Computed values

Formula  Symmetry  Case  measured  Functional  Remark  Result
MgPbZr$_2$S$_6$  Pm  neutral Pb self-interstitial (Pb$_\text{i}$), supercell size: 30 atoms, reference: pure elements  -  DFT-PBEsol  -  defect formation energy 0.22 eV
Hg$_2$AsI  R3m  -  -  DFT-r2SCAN  -  density of states N(E) averaged over approximately E$_F$ ± 0.2 eV 0.063 states/eV per atom
Cd$_2$Zn$_3$S$_3$Se$_2$(11$\bar{2}$0) slab  R3m  8.0 Å thick film  -  MACE-MPA-0+D3(BJ) (machine-learned potential)  -  surface energy per unit area 0.51 J/m2
ZnTe(110) slab  -  6.4 Å thick film  bulk ZnTe (zinc blende, F-43m): band gap = 2.25 eV  DFT-HSE06  -  calculated bandgap energy 2.20 eV
Ge$_3$Si$_3$N$_8$  R$\bar{3}$m  C replacing N (C$_\text{N}$) (next to 2 Ge and 2 Si), sublattice concentration 1/16  -  DFT-r2SCAN  -  substitutional energy 3.72 eV
SnGeO4  Pmn21  neutral Sn vacancy, 24-atom cell  -  DFT (LDA)  -  M$_{tot}$ per cell 4.001 Bohr magnetons; maximum atom-resolved spin moment 0.545 Bohr magnetons
GaBP2  R3m  (11-20) surface, 7.0 Å film  -  optB88-vdW  -  E$_{vac}$ − E$_{CBM}$ 4.58 eV
TiWSi$_4$(110) slab  F222  4.0 Å thick film  -  DFT-PBE  -  calculated bandgap energy 0.00 eV
In3Al2GaN6  Cm  (010) surface, 5.0 Å film  -  DFT-PBEsol  -  average distance from each atom to its closest neighbor 1.902 Å; film thickness (nucleus to nucleus) 3.607 Å; shortest interatomic distance d$_{min}$ 1.808 Å
Ga$_2$PAs  P3m1  neutral Ga on the P site (Ga$_\text{P}$), supercell size: 36 atoms, reference: pure elements  -  MACE-MPA-0 (machine-learned potential)  -  defect formation energy 1.52 eV
As$_2$Te$_3$  C2/m  -  band gap = 1.0 eV (monoclinic, 0 K)  PBE+D3(BJ)  doubtful  calculated largest gap near E$_F$ 0.324 eV; calculated electronic gap between occupied and empty levels 0.324 eV
MgTaNbO$_6$(100) slab  P$\bar{4}$2$_1$m  9.5 Å thick film  -  DFT-PBEsol  -  E$_{vac}$ − E$_{CBM}$ 5.12 eV
SbPO$_4$  P2$_1$/m  two-dimensional structure, 1-layer-thick film  -  PBE+D4  -  cleaving energy 0.70 J/m2
Be$_2$LaYO$_5$  Cc  -  -  DFT-PBE  doubtful  electron band mass 2.32 m0
Ge$_4$Si$_3$C$_3$  Cm  As replacing Ge (As$_\text{Ge}$) (site 3 of 4), sublattice concentration 1/12  -  DFT (LDA)  doubtful: it includes the strain energy of another functional's geometry  substitutional energy 1.54 eV
HfGeTe$_4$(110) slab  Cmc2$_1$  7.7 Å thick film  -  PET-OMAD-S (machine-learned potential)  -  surface energy per unit area 0.60 J/m2